Computed values

Formula	System	Method	Remark	Formation energy of the added O (relative to O2 at 0 K, uncorrected) [eV]
short-circuited TiN(111)/Hf0.5Zr0.5O2(001)/TiN(111) capacitor with a polar Pca2_1 film and Ti-terminated electrodes	8 cation planes thick, ordered alloy, rock-salt TiN strained to fit the film, abrupt single-domain model, polarization counted from cubic fluorite, polarized from bottom to top, with one added O atom between cation planes 2 and 3 from the bottom, one per 79 Å², neutral cell	PBEsol with a finer k-mesh on r2SCAN+rVV10 geometries	not checked against measurements; the film became distorted at an interface	-2.81